DFT results

| Compound | Symmetry | Theory | Remark | Excess enthalpy over a mechanical mixture of Pm-3m Na4Br3I and Pm-3m Ag4Br3I [meV per atom] |
|---|---|---|---|---|
| NaAg3Br3I | P4/mmm | HSE06 | doubtful: the cell and its end members may not have kept one structure | 7.082 |